* Ba2PtIn2As3 (P-6m2), (11-20) surface: r2SCAN+rVV10 specific surface energy 0.9 J m-2
* ZrSn2Se4 (Pbam), (110) surface: r²SCAN specific surface energy 0.1 J m-2
* rocksalt ZrAs (1 0 0) surface: r²SCAN specific surface energy 0.7 J m-2
* hexagonal AlHf<sub>3</sub>B<sub>8</sub> (0001) surface (P6/mmm, No. 191): r²SCAN specific surface energy 1.4 J m-2
* monoclinic Sn<sub>2</sub>Zn<sub>2</sub>Sb<sub>3</sub>As (1 1 1) surface (C2, No. 5): r2SCAN+rVV10 specific surface energy 0.6 J m-2
* RbBa3O2 (Pmmn), (101) surface: r²SCAN specific surface energy 0.2 J m-2
* orthorhombic OsSiS (0 1 1) surface (Pmn2<sub>1</sub>, No. 31): r²SCAN (remark: may be polar) specific surface energy 1.7 J m-2
* tetragonal AlRh<sub>4</sub>Mg<sub>3</sub> (1 0 2) surface (I4<sub>1</sub>/amd, No. 141): r²SCAN specific surface energy 1.8 J m-2
* monoclinic Nb<sub>2</sub>Ti<sub>4</sub>GaScO<sub>16</sub> (0 1 0) surface (P2, No. 3): r²SCAN specific surface energy 1.1 J m-2
* monoclinic TaTi<sub>2</sub>Sc<sub>7</sub>N<sub>10</sub> (0 1 0) surface (P2/m, No. 10): r²SCAN specific surface energy 1.4 J m-2
* hexagonal Hg<sub>3</sub>Pd<sub>2</sub>La (21-30) surface (P6/mmm, No. 191): r²SCAN specific surface energy 0.6 J m-2
* delta-GeS2 (I41/acd), (112) surface: r2SCAN+rVV10 specific surface energy 0.5 J m-2
* orthorhombic PbZn<sub>6</sub>Nd<sub>2</sub>Ge<sub>2</sub> (0 1 0) surface (Amm2, No. 38): r²SCAN specific surface energy 0.9 J m-2
* orthorhombic CdAuCs<sub>6</sub> (0 0 1) surface (Amm2, No. 38): r2SCAN+rVV10 specific surface energy 0.1 J m-2
* rhombohedral HgPoS<sub>2</sub> (0001) surface (R-3m, No. 166): r2SCAN+rVV10 specific surface energy 0.2 J m-2
* rhombohedral NbN (01-12) surface (R-3m, No. 166): GGA-PBEsol specific surface energy 2.1 J m-2